Calculated properties

1. Zn5MgSTe5 [P3m1]: r2SCAN volume 27.8 Å³/atom
2. VTa2N3 [P-62m]: PBEsol energy of formation -1.32 eV/atom
3. FeSi-type osmium monosilicide [P213]: MACE-MPA-0 (machine-learned potential) bulk modulus 119 GPa
4. Mo3TaTi2 [Cmmm], -2% equibiaxial strain in (001): PBEsol longest distance from Mo to its first shell of neighbours 3.201 Å, strain normal to the (001) plane 2.372 %
5. TiVSi4 [F222], at 1.5 GPa: PBEsol density of states within about 0.2 eV of the Fermi level 0.323 states/eV per atom
6. CuGaO2 [I4mm], at 12 GPa: PBE+D3(BJ) mean Fermi velocity 5.942 10⁵ m/s
7. Ba2Mn3As2O2 [I4/mmm]: PBE (remark: not the ground state) spin polarisation near the Fermi level -28.95 %, largest spin moment on one atom 3.386 μB
8. YAlO3 (yttrium orthoaluminate) [R32], uniaxial strain ε = -1% along [0001]: LDA mean electron mass 0.49 m_e